DFT results

## transition state of the gas-phase reaction Mo(N(CH3)2)4 + SiH3NHSiH3 → Mo(N(SiH3)2)(N(CH3)2)3 + HN(CH3)2, singlet path; second reactant: a molecular model of an imide bridge; surface modeled: silicon nitride
ωB97X-D3(BJ) results
bond-breaking Mo···N distance: 2.14 Å
order of the breaking molybdenum-nitrogen bond from Mayer analysis: 0.61
bond-breaking H···N distance: 1.23 Å
order of the breaking hydrogen-nitrogen bond from Mayer analysis: 0.51
forming Mo–N bond length: 2.51 Å
forming-bond Mo-N Mayer BO: 0.29

## H-covered Si(001)-2×1, band of the Ge-H stretch of GeH2 bonded to two Si (the lower in wavenumber of 2 such; one mode per cell) at the reacting site before the step H* + H* → H2(g) (with both atoms from the first of two neighbouring top atoms that aren't dimerised (SiH-H and GeH-H); each site atom also has an outer H), 2.4 nm² cell
DFT (PBEsol) results
remark: not checked against measurements
out-of-plane IR intensity per cell: 7.1 km/mol

## fluorinated alpha-Al2O3(0001) with 15.3 × 10¹⁴ bridging F atoms/cm², surface Al atom (bonded to 3 O and 2 F; 1.2 Å below the adsorbate-free surface's top heavy atom) beside reacted SiH2 (turned into FH2Si (with F from the slab, on Al)), adsorbate coverage of 0.73 per nm²
HSE06 ΔSCF on r²SCAN+rVV10 geometries results
remark: its lab check passed, but had no case like this; its calibration, in a metal, may not carry over; other products may be lower
binding energy Eb of the aluminum 2p3/2 level with respect to the vacuum level of the surface without adsorbates (calibrated to one measured line): 81.72 eV

## LiTaO3 (R3c), structure type LiNbO3, tensile axis ∥ [0001], other σij = 0
RPBE results
remark: not checked against measurements; in r2SCAN an instability sets in before the peak
engineering strain corresponding to the ideal tensile strength: 17.5 %

## low-density a-InGaZnO4 model with ρ = 4.75 g·cm⁻³, H atom (neighbours Zn at 1.76 Å (which has 3 O), Zn at 1.78 Å (4 O); nearest O at 2.26 and 2.35 Å) with the most spin in its sphere at interstitial H (charge 0; as H on metal; nearest metals Zn at 1.8 Å, Zn at 1.8 Å, In at 2.7 Å, Ga at 2.9 Å and In at 3.1 Å)
LAK on r²SCAN geometries results
remark: a learned potential made the glass; the structure isn't a minimum in HSE06; this form is never the stable one in HSE06
isotropic hyperfine coupling a_iso(¹H): 719 MHz
smallest-magnitude principal value of the ¹H hyperfine tensor: 715 MHz
principal ¹H hyperfine coupling constant of intermediate magnitude: 719 MHz
¹H A-tensor principal value (largest by absolute value): 723 MHz

## unsupported (100) nanosheet comprising 6 cationic layers of antipolar Pbca-ZrO2, indices for (a, b, c) = (10.1, 5.3, 5.1) Å, 1 NH3(ads) per 27 Å² on each side
r²SCAN+rVV10 results
remark: not checked against measurements
interlayer separation Δz between cation planes 1 and 2 (plane 1 at the surface, two-face average): 2.282 Å
interlayer separation Δz between cation planes 2 and 3 (plane 1 at the surface, two-face average): 2.713 Å
interlayer separation Δz between cation planes 3 and 4 (plane 1 at the surface, two-face average): 2.320 Å

## thermal ALD of Ru on Ru(0001) from Ru(PhEt)(chd), then chd, doses: 10 Pa for 2 s then 100 Pa for 10 s, with 5 s purges, PhEt: ethylbenzene, chd: 1,3-cyclohexadiene
a mean-field microkinetic model on RPBE//rev-vdW-DF2 (worse than guessing on published processes) results
remark: this model missed its lab check; the model has no sink for the precursor's carbon, so any that stays limits growth; no growth of Ru; that may be false, as this functional puts deposition too far uphill
net number of Ru atoms deposited per unit area per cycle at 100 °C: 0.00 atoms/nm²

## hydroxylated monoclinic HfO2(-111), with 2.3 terminal OH and 2.3 bridging OH per nm², gain peak (mostly the O-H stretch of hydrogen-bonded OH bonded to two Hf; the 2nd highest in wavenumber of 3 such) in the infrared difference spectrum (after less before, reacting groups only, field normal to the surface, 20 cm-1 line width) of the step (O)2HfCl2* + H2O → (O)2HfCl(OH)* + HCl (earlier: HfCl4 binds at O-H and loses Cl as HCl, then the grafted group loses Cl as HCl to another O-H), 1.3 nm² cell
r²SCAN+rVV10 results
remark: such values missed their lab check in r2SCAN+rVV10; the product may have lower forms
band position (harmonic approximation): 3152 cm^-1

## Mo (Im-3m), N_i diffusion
r²SCAN + harmonic transition-state theory results
remark: this method missed its lab check on diffusivities
common logarithm of the diffusion constant in m² s⁻¹ at 100 °C: -18.0
common logarithm of the diffusion constant in m² s⁻¹ at 400 °C: -13.0
common logarithm of the diffusion constant in m² s⁻¹ at 800 °C: -10.8
effective activation energy of diffusivity, −kB d(ln D)/d(1/T), at 400 °C: 0.82 eV
log10 of the diffusion pre-exponential factor D0 (m²/s) at 400 °C: -6.9

## amorphous Si3N4 film surface with NH2 and NH site densities of 4.3 and 4.3 nm⁻², respectively, (ethylcyclopentadienyl)(pyrrolyl)ruthenium adsorbed on a full inhibitor layer of acetic acid (bound by AcOH + NH2* → C2H3O2* + NH3; 4.3 per nm²), supercell area of 1.16 nm²
transition-state theory on HSE06-D3(BJ)//r²SCAN+rVV10 results
remark: not checked against measurements; one patch of a glass that a learned potential made; the slab has a lower form; with estimated vibrations
Arrhenius activation energy of molecular desorption at 250 °C: 0.79 eV
base-10 logarithm of the rate constant for desorption of the intact molecule in s⁻¹ at 150 °C: 8.5
base-10 logarithm of the rate constant for desorption of the intact molecule in s⁻¹ at 250 °C: 10.3
base-10 logarithm of the rate constant for desorption of the intact molecule in s⁻¹ at 350 °C: 11.5

## [Cu(C7H3NO4)(H2O)]⁻(aq), distorted T-shaped, singlet, ligand bound by 1 carboxyl O and 1 ring N; ligand, in any protonation state: dipicolinate
B3LYP-D4/C-PCM with no outer waters results
O–H bond length for the most positively charged H: 0.970 Å
zero-point energy (ZPE): 313.5 kJ/mol
co-ordination number of the copper centre: 3

## adsorbate-free Cu (111) facet, Hf atom (bonded to 4 Cl, and to 4 Cu of the surface) of intact adsorbed HfCl4, adsorbate coverage of 1.14 per nm²
RPBE ΔSCF on r²SCAN+rVV10 geometries results
remark: not checked against measurements; less sure for a transition metal in a compound
EB(Hf 4f7/2) + Φ(adsorbate-free surface) − EB(Hf 4f7/2 of Hf bonded to 4 Cl in gas-phase HfCl4): -3.46 eV